DFT results

| Crystal | Case | Functional | Remark | E_vac − E_CBM(bulk) averaged over both faces [eV] |
|---|---|---|---|---|
| T-phase (P42/nmc) HfO2 (100) film with 8 layers of metal ions and vacuum on both sides | indices referred to a 3.6 × 3.6 × 5.2 Å cell, 1 × (2 N substituting for 3 O) per 37 Å² surface cell on each side | HSE06 on r2SCAN+rVV10 geometries | not checked against measurements; it may have no barrier to the lower form; only metastable; the k-mesh can miss a band edge | 0.82 |
| slab model of the monoclinic Hf0.5Zr0.5O2 (010) surface (P21/c, free-standing, 6 cation layers) | alternating Hf and Zr planes, 2 O adsorbed as peroxide on each surface per 27 Å² cell | r2SCAN+rVV10 | not checked against measurements; the k-mesh can miss a band edge | 3.91 |
| free-standing (010) slab of polar orthorhombic (Pca21) ZrO2 with 4 cation layers | polar axis ∥ c, adsorbate-free | HSE06 on r2SCAN+rVV10 geometries | not checked against measurements; the k-mesh can miss a band edge | 2.89 |